DFT results

the gas-phase dissociative electron attachment e⁻ + AlMe(OH2) → Al(OH2) + CH3⁻ was studied in PBE0-D3(BJ)//ωB97X-D3(BJ) (remark: not checked against measurements; a structure keeps a stray imaginary mode), where its 0 K thermochemical limit for the reaction equals 2.95 eV. the gas-phase dissociative electron attachment e⁻ + MnMe(CO)2 → Mn(CO)2 + CH3⁻ was studied in CCSD(T)//ωB97X-D3(BJ) (remark: not checked against measurements; a large triples correction; spin-contaminated), where its 0 K thermochemical limit for the reaction equals 2.18 eV. Within r2SCAN-D4//ωB97X-D3(BJ), the gas-phase dissociative ionization e⁻ + Ni(OMe)2 → Ni(OMe) + OCH3⁺ (rearranged) + 2 e⁻ (remark: not checked against measurements) is found to have a 0 K thermochemical limit for the reaction of 11.23 eV. Within ωB97M-V//ωB97X-D3(BJ), the gas-phase dissociative electron attachment e⁻ + SiH3(dmp) → SiH2(dmp)⁻ + H (dmp: 3-dimethylaminopropyl) (remark: not checked against measurements) is found to have a 0 K thermochemical limit for the reaction of 2.67 eV. Within ωB97M-V//ωB97X-D3(BJ), the gas-phase dissociative ionization e⁻ + SbF2Cl → SbF2 + Cl⁺ + 2 e⁻ (remark: not checked against measurements) is found to have a 0 K thermochemical limit for the reaction of 16.59 eV. dissociative electron capture by gaseous ZnF(OH) to form the ZnF⁻ anion and neutral OH was studied in B2GP-PLYP-D3(BJ)//ωB97X-D3(BJ) (remark: not checked against measurements), where its 0 K thermochemical limit for the reaction equals 2.20 eV. Within PBE0-D3(BJ)//ωB97X-D3(BJ), the gas-phase dissociative ionization e⁻ + SiH2(SMe) → SiH(SMe)⁺ + H + 2 e⁻ (remark: not checked against measurements) is found to have a 0 K thermochemical limit for the reaction of 10.65 eV. Within PBE0-D3(BJ)//ωB97X-D3(BJ), the gas-phase dissociative electron attachment e⁻ + Hf(OMe)4(OH2) → Hf(OMe)4⁻ + H2O (remark: not checked against measurements) is found to have a 0 K thermochemical limit for the reaction of 1.08 eV.